Computed values

Ti-Cu compound Ti3Cu4 in I4/mmm, +2% biaxial strain parallel to (001), zero out-of-plane strain; DFT (PBEsol); softest optical mode frequency at q = 0 (negative if unstable) 110.2 cm^-1
ordered LaYP0.5Sb0.5Bi in P2/m, +2.4% (100) biaxial strain; DFT (PBEsol); softest optical mode frequency at q = 0 (negative if unstable) 50.44 cm^-1
strontium calcium gallium nitride (Sr2CaGaN3) in P4/mmm, under +5.4% shear between [110] and [001]; PET-OMat-S (machine-learned potential); softest optical mode frequency at q = 0 (negative if unstable) -26.29 cm^-1
SnPbGe2Si8 in P1, +1.2% (010) biaxial strain; DFT (PBEsol); softest optical mode frequency at q = 0 (negative if unstable) 56.09 cm^-1
1T-TaSe2 in P-3m1; rVV10; softest optical mode frequency at q = 0 (negative if unstable) 138.4 cm^-1
calcium peroxide in Immm, -0.75% (100) biaxial strain; r2SCAN meta-GGA; softest optical mode frequency at q = 0 (negative if unstable) 233.8 cm^-1; Tr(κ_L)/3 at room temperature 15.96 W/mK; mean phonon thermal conductivity κ_ph at room temperature, excluding phonon-isotope scattering 16.13 W/mK
KLaCs2I6 in R3, on the lattice of KLaTl2I6; DFT (PBEsol); softest optical mode frequency at q = 0 (negative if unstable) 16.61 cm^-1; average electronic part of the relative permittivity 3.489; long-wavelength index of refraction (isotropic average) 1.868; birefringence Δn (n_e − n_o) -0.013
ordered In0.6Ga0.4P0.4Sb0.6 in R3m, +0.5% [0001] uniaxial strain; r2SCAN meta-GGA; softest optical mode frequency at q = 0 (negative if unstable) 29.20 cm^-1
calcium gold boride (CaAuB) in P-6m2; DFT (PBEsol); softest optical mode frequency at q = 0 (negative if unstable) 148.4 cm^-1
gamma''-NbNi3 in I4/mmm, +1% [110] uniaxial strain; vdW-DF-cx; softest optical mode frequency at q = 0 (negative if unstable) 160.0 cm^-1
Ti-Pt compound Ti3Pt4 in I4/mmm, +1.6% [100] uniaxial strain; r2SCAN meta-GGA; softest optical mode frequency at q = 0 (negative if unstable) 61.91 cm^-1
L12 trinickel silicide, +2% [110] uniaxial strain; r2SCAN meta-GGA; softest optical mode frequency at q = 0 (negative if unstable) 199.3 cm^-1
Ti-Mn-Fe compound Ti3Mn2Fe in P4/mmm, +1.5% (001) biaxial strain; r2SCAN meta-GGA (remark: doubtful); softest optical mode frequency at q = 0 (negative if unstable) -32.66 cm^-1
ordered Ba0.75Sr0.25 in P-6m2; r2SCAN meta-GGA; softest optical mode frequency at q = 0 (negative if unstable) 13.23 cm^-1
TaMoSiC3 in P3m1; optB88-vdW; softest optical mode frequency at q = 0 (negative if unstable) 79.68 cm^-1
potassium iridium selenide (KIrSe2) in P-3m1; r²SCAN+D3(BJ)-ATM; softest optical mode frequency at q = 0 (negative if unstable) 103.5 cm^-1; average electronic part of the relative permittivity 8.769; long-wavelength index of refraction (isotropic average) 2.961